Simulation summary

Compound; Space group; System; measured; Method; Remark; Result
ZrNb4 intermetallic; C2/m; -; -; r²SCAN; -; "density 8.132 g/cm³; mean distance to the nearest neighbour 2.854 Å; lattice constant a 13.96 Å; lattice constant b 4.657 Å; lattice constant c 2.933 Å; β of the conventional cell 97.69 °"
Zr4TiMoN6; Amm2; -; -; r²SCAN; -; "density 7.276 g/cm³; mean distance to the nearest neighbour 2.216 Å; lattice constant a 5.480 Å; lattice constant b 3.085 Å; lattice constant c 16.00 Å; mean distance from the Mo site to its 6 nearest neighbours 2.193 Å"
YMnC; P42/mmc; -; -; r²SCAN; not the ground state; "density 5.212 g/cm³; mean distance to the nearest neighbour 2.122 Å; lattice constant a 3.803 Å; lattice constant c 6.865 Å; mean distance from the Mn site to its 2 nearest neighbours 1.902 Å"
strontium lithium zinc arsenide (SrLiZnAs2); I-4m2; -; -; r²SCAN; -; "density 4.957 g/cm³; mean distance to the nearest neighbour 2.706 Å; lattice constant a 4.192 Å; lattice constant c 11.81 Å; mean distance from the Li site to its 4 nearest neighbours 2.552 Å"
magnesium lead selenide (MgPb5Se6); R32; -; -; r²SCAN; -; "density 6.230 g/cm³; mean distance to the nearest neighbour 2.865 Å; lattice constant a 8.795 Å; lattice constant c 18.31 Å; mean distance from the Pb site to its 4 nearest neighbours 3.008 Å"
4H-SiC; P63mc; started as P63mc; density 3.2 g/cm³ (4H), a = 3.08 Å (4H, may contain about 1 at% Al, X-ray diffraction); GGA-PBEsol; -; "density 3.221 g/cm³; mean distance to the nearest neighbour 1.885 Å; lattice constant a 3.078 Å; lattice constant c 10.08 Å; shortest distance from Si to another atom 1.883 Å"
Sr4IrAg3 intermetallic; R-3m; -; -; r²SCAN; -; "density 6.535 g/cm³; mean distance to the nearest neighbour 3.184 Å; lattice constant a 5.386 Å; lattice constant c 26.28 Å; mean distance from the Ir site to its 8 nearest neighbours 3.203 Å"
Zr3Bi2Sn intermetallic; Cmcm; -; -; r²SCAN; -; "density 8.967 g/cm³; mean distance to the nearest neighbour 2.934 Å; lattice constant a 3.847 Å; lattice constant b 10.83 Å; lattice constant c 14.41 Å; mean distance from the Sn site to its 7 nearest neighbours 2.991 Å"
CuAsN2; I-42d; -; -; r²SCAN; -; "density 6.201 g/cm³; mean distance to the nearest neighbour 1.883 Å; lattice constant a 4.604 Å; lattice constant c 8.413 Å; mean distance from the As site to its 4 nearest neighbours 1.820 Å"
Al5PBi2Sb2; I-4m2; -; -; r²SCAN; -; "density 4.834 g/cm³; mean distance to the nearest neighbour 2.623 Å; lattice constant a 4.318 Å; lattice constant c 30.49 Å; mean distance from the Al site to its 4 nearest neighbours 2.646 Å"
Sr3PtAl2InSb2; Amm2; -; -; r²SCAN; -; "density 5.944 g/cm³; mean distance to the nearest neighbour 2.925 Å; lattice constant a 4.492 Å; lattice constant b 13.00 Å; lattice constant c 8.327 Å; mean distance from the Sb site to its 9 nearest neighbours 3.288 Å"
Ca3Lu3As2PS3; Cm; -; -; HSE; -; "density 5.505 g/cm³; mean distance to the nearest neighbour 2.797 Å; lattice constant a 6.962 Å; lattice constant b 12.06 Å; lattice constant c 7.022 Å; β of the conventional cell 109.3 °"
Cu3Co4Ru intermetallic; Cm; -; -; GGA-PBEsol; -; "density 9.757 g/cm³; mean distance to the nearest neighbour 2.433 Å; lattice constant a 16.49 Å; lattice constant b 2.495 Å; lattice constant c 4.388 Å; β of the conventional cell 96.26 °"
Sc4IrCu3 intermetallic; I4/mmm; I4/mmm configuration, 50% heteroatomic pairs; -; r²SCAN; -; "density 6.932 g/cm³; mean distance to the nearest neighbour 2.788 Å; lattice constant a 4.555 Å; lattice constant c 25.99 Å"
AlW5; C2/m; -; -; r²SCAN; -; "density 16.67 g/cm³; mean distance to the nearest neighbour 2.701 Å; lattice constant a 9.899 Å; lattice constant b 3.161 Å; lattice constant c 6.367 Å; β of the conventional cell 108.9 °"
SrCa3MgIn3 intermetallic; R-3m; R-3m configuration, 25% heteroatomic pairs; -; r²SCAN; -; "density 3.986 g/cm³; mean distance to the nearest neighbour 3.330 Å; lattice constant a 5.531 Å; lattice constant c 54.39 Å"
Ta4FeZn; P4/mmm; -; -; GGA-PBEsol; -; "density 14.81 g/cm³; mean distance to the nearest neighbour 2.691 Å; lattice constant a 2.835 Å; lattice constant c 11.79 Å; mean distance from the Ta site to its first shell of neighbours 2.878 Å"
V2NiAl2B2; Cmmm; -; -; GGA-PBEsol; -; "density 5.313 g/cm³; mean distance to the nearest neighbour 2.153 Å; lattice constant a 2.958 Å; lattice constant b 16.61 Å; lattice constant c 3.004 Å; mean distance from the V site to its 6 nearest neighbours 2.216 Å"
Cr2Ni3Ir3 intermetallic; Fmmm; -; -; r²SCAN; -; "density 14.19 g/cm³; mean distance to the nearest neighbour 2.594 Å; lattice constant a 7.237 Å; lattice constant b 7.434 Å; lattice constant c 7.454 Å; mean distance from the Ni site to its 12 nearest neighbours 2.608 Å"
Ba6SnO8; Fm-3m; +3% biaxial strain in the (001) plane; -; HSE; -; "density 5.521 g/cm³; mean distance to the nearest neighbour 2.428 Å; shortest distance from Sn to its first shell of neighbours 2.142 Å; longest distance from Sn to its first shell of neighbours 2.178 Å; strain normal to the (001) plane -2.180 %"
WMnFeGa intermetallic; F-43m; -; -; GGA-PBEsol; -; "density 12.38 g/cm³; mean distance to the nearest neighbour 2.513 Å; lattice constant a 5.804 Å; mean distance from the Ga site to its 8 nearest neighbours 2.513 Å"
TiTaIrRu5 intermetallic; Pmm2; -; -; r²SCAN; -; "density 13.44 g/cm³; mean distance to the nearest neighbour 2.704 Å; lattice constant a 3.852 Å; lattice constant b 3.866 Å; lattice constant c 7.689 Å; mean distance from the Ru site to its 12 nearest neighbours 2.725 Å"
tungsten tantalum carbide (W2Ta3C5); R-3m; -; -; r²SCAN; -; "density 14.85 g/cm³; mean distance to the nearest neighbour 2.202 Å; lattice constant a 3.131 Å; lattice constant c 38.36 Å; mean distance from the Ta site to its 6 nearest neighbours 2.227 Å"
cubic antiperovskite Ca3SnO; -; (110) in-plane biaxial strain of +0.75%; -; r²SCAN; -; "density 3.720 g/cm³; mean distance to the nearest neighbour 2.618 Å; shortest distance from O to its first shell of neighbours 2.419 Å; longest distance from O to its first shell of neighbours 2.431 Å; strain normal to the (110) plane -0.278 %"